Computed values

Q: What does r2SCAN give for BePt₄Co (P4/mmm)?
A: The states at the Fermi level per eV per atom of its element (Co 3d) is 1.23 and the states at the Fermi level per eV per atom of its element (Pt 5d) is 0.43.

Q: What does r2SCAN + SOC give for HfNaKO₃ (C2/c)?
A: The valence spin splitting is 0.00 meV, the valence spin splitting coefficient α is 0.00 eV Å, the conduction spin splitting is 0.00 meV and the conduction spin splitting coefficient α is 0.00 eV Å.

Q: What does r2SCAN give for Rh₂Co₃ (Immm)?
A: The plasma frequency is 6.05 eV, the rms Fermi velocity is 5.01 ×10⁵ m/s, the resistivity times mean free path is 8.16 ×10⁻¹⁶ Ω m², the lowest plasma frequency is 5.33 eV, the highest plasma frequency is 6.66 eV and the resistivity times mean free path along best axis is 6.35 ×10⁻¹⁶ Ω m².

Q: What does r2SCAN give for ThTlF₅ (P2₁/c)?
A: The energy above hull is 0.0 meV/atom, the cohesive energy is 5.54 eV/atom, the density is 7.65 g/cm³ and the formation energy with spin-orbit coupling is -3.736 eV/atom.

Task: estimate the r2SCAN result for FeTi₆Te₂ (P-62m).
Answer: sizes of spin moments (with spin-orbit coupling, Fe) 1.60 μB and net spin moment (with spin-orbit coupling) 0.31 μB per formula unit

Task: estimate the r2SCAN result for AlGaCo (Pnma).
Answer: resistivity times mean free path along worst axis 28.8 ×10⁻¹⁶ Ω m²

Q: What does r2SCAN+rVV10 give for HgAg₂GeSe₂S₂ (Fmm2)?
A: The nearest neighbours (Ge–S) is 2.24 Å, the nearest neighbours (Ge–Se) is 2.37 Å, the nearest neighbours (Ag–S) is 2.50 Å and the nearest neighbours (Hg–S) is 2.63 Å.

Task: estimate the r2SCAN result for Ba₂CaB₂O₆ (C2/m).
Answer: elastic constant (C11) 217 GPa, elastic constant (C12) 62.2 GPa, elastic constant (C13) 48.2 GPa, elastic constant (C22) 204 GPa, elastic constant (C23) 52.3 GPa and elastic constant (C33) 95.3 GPa

Q: What does r2SCAN give for Zn₉Cu₃Mg (C2/m)?
A: The interband ε2 (0.5 eV) is 122, the interband ε2 (0.75 eV) is 106, the interband ε2 (1 eV) is 88, the interband ε2 (1.25 eV) is 55, the interband ε2 (1.5 eV) is 42 and the interband ε2 (2 eV) is 23.

Task: estimate the r2SCAN result for Cr₃ZrGe₂ (P6₃/mmc).
Answer: mean Bader charge (Zr) 1.52 e, mean Bader charge (Cr) 0.33 e and mean Bader charge (Ge) -1.26 e

Task: estimate the r2SCAN+rVV10 result for Au₂SrSiS₄ (I222).
Answer: electron density of states mass 0.31 m_e, effective density of conduction states at 300 K 4.4e+18 per cm³, distance to the next conduction band 1.83 eV, hole mass 0.48 m_e, hole density of states mass 0.59 m_e and effective density of valence states at 300 K 1.1e+19 per cm³

Task: estimate the r2SCAN+rVV10 result for TiSbTe₄ (C2/m).
Answer: volume 30 Å³/atom

Task: estimate the r2SCAN+rVV10 result for RbAgHCl3 (C2/m).
Answer: mean Bader charge (Rb) 0.87 e, mean Bader charge (Ag) 0.47 e, mean Bader charge (H) 0.39 e and mean Bader charge (Cl) -0.58 e

Task: estimate the HSE06 result for Ni₃NbP₄O₁₆ (Pm).
Answer: calculated band gap 0.1 eV

Task: estimate the HSE06 result for CrScO₄ (Fddd).
Answer: sizes of the largest moments within atomic spheres (Cr) 0.79 μB

Task: estimate the r2SCAN result for wulfenite (PbMoO4) (I41/a).
Answer: electrons per atom (filled shells, O 2p) 4.8 and band centre from the valence band top (filled shells, O 2p) -2.66 eV

Q: What does r2SCAN give for AlCrFe₂ (P4/mmm)?
A: The reflectance (450 nm) is 56 %, the reflectance (550 nm) is 57 %, the reflectance (633 nm) is 55 % and the reflectance (650 nm) is 56 %.

Q: What does r2SCAN give for Ga₄Au₂Hf₃ (C2/m)?
A: The volume is 18 Å³/atom.

Task: estimate the r2SCAN result for Mn₃CaGe₂ (P6₃/mmc).
Answer: quadrupole coupling size (Ge) 24.5 MHz and highest NQR line (Ge) 4.09 MHz

Task: estimate the r2SCAN+U result for PbCo₃C₄O₁₂ (R32).
Answer: energy above hull 34 meV/atom, density 4.83 g/cm³ and formation energy with spin-orbit coupling -1.486 eV/atom

Q: What does r2SCAN+rVV10 give for MgSrK₂Sb₂ (Pmc2₁)?
A: The field gradient Vzz (Sr) is 2.57 ×10²¹ V/m², the field gradient's asymmetry (Sr) is 0.04, the quadrupole coupling size (Sr) is 18.9 MHz, the highest NQR line (Sr) is 3.16 MHz, the field gradient Vzz (Mg) is -0.75 ×10²¹ V/m² and the field gradient's asymmetry (Mg) is 0.71.

Task: estimate the GW (G0W0@r2SCAN) result for half-Heusler SnPtTi.
Answer: calculated band gap 1.0 eV

Task: estimate the HSE06 result for Pu₃Rb₅O₁₂ (P-62m).
Answer: calculated gap of one spin 3.84 eV

Task: estimate the r2SCAN result for In₂NiLa (Cmcm).
Answer: calculated band gap 0.0 eV